r²SCAN+rVV10 predicts that atomic Cl adsorbed on Si(100)-(2×1), with one F on each dimer atom (coverage 0.85 per nm²) (remark: a bond of the surface opens) has a min. d(Cl–Si), adsorbate Cl to surface Si of 2.05 Å.

r²SCAN+rVV10 gives BCl3 on clean β-Si3N4(0001) (molecular adsorption, coverage 0.67 nm⁻²) (remark: the surface is metastable, as it has a lower form; at best metastable, as a reacted form is lower in r2SCAN+rVV10) a min. d(Cl–Si), adsorbate Cl to surface Si of 2.37 Å, a min. d(B–N), adsorbate B to surface N of 1.51 Å and a largest change in d(B–Cl) from the free to the adsorbed molecule of 0.150 Å.